{"compound": "diffusion of Mo atoms in bulk Mo", "method": "r2SCAN", "remark": "this method missed its lab check", "migration barrier of the Mo vacancy [eV]": 1.35, "migration barrier of the Mo self-interstitial [eV]": 0.04}
{"compound": "elementary step CH₂* + O* → CH* + OH* on Cu(111)", "method": "RPBE//rev-vdW-DF2", "ETS − EIS, with the reactants adsorbed separately as the initial state [eV]": 1.01}
{"compound": "bare W(110) surface", "system": "Cl atom (in ClSi; bonded to Si) of reacted SiCl4 (split into ClSi (on W) and 3 × Cl (on W)), surface coverage 0.88 nm⁻²", "method": "PBEsol ΔSCF on r2SCAN+rVV10 geometries", "remark": "not checked against measurements; other products may be lower", "BE(Cl 2p3/2) + Φ(adsorbate-free surface) − BE(Cl 2p3/2, Cl bonded to Si in SiCl₄ gas) [eV]": -2.62}
{"compound": "free-standing monolayer 1T-ZrS2 with one S vacancy in the upper face", "system": "periodically repeated sheet, 47 atoms in the repeat unit", "method": "HSE06+rVV10 on r2SCAN+rVV10 geometries", "highest filled level relative to the vacuum (upper face) [eV]": -5.33, "lowest empty level relative to the vacuum (upper face) [eV]": -5.00}